Computed values

Compound, Symmetry, Theory, Result
Y2Pd4AlSi3, P-4m2, r²SCAN, nearest neighbours (Pd–Si) 2.38 Å; nearest neighbours (Pd–Al) 2.48 Å; nearest neighbours (Y–Si) 3.15 Å
VOF2, "Cc, No. 9", r²SCAN+U, nearest neighbours (V–O) 1.61 Å; nearest neighbours (V–F) 1.89 Å